First-principles data

When a neutral Ge vacancy (site 6 of 6) in Ge8S3Se5 (P1) (32-atom cell, from the pure elements) is calculated with hybrid DFT (HSE06) (remark: doubtful: it includes the strain energy of another functional's geometry), the formation enthalpy is 1.73 eV.
We ran DFT (r2SCAN) on the (1 0 0) face of W-Rh-Ni compound WRhNi6 (I4/mmm) (d_slab = 9.1 Å) (remark: doubtful) and found that its work function φ is 4.80 eV.
When NaAgTeI6 (R3) is calculated with r²SCAN+D3(BJ) (remark: doubtful), the hole effective mass (harmonic mean over directions) is 1.487 mₑ.
We ran DFT (r2SCAN) on the (10-10) surface of ZrRuAl (P-62m) (21.0 Å film) and found that its work function φ is 3.90 eV.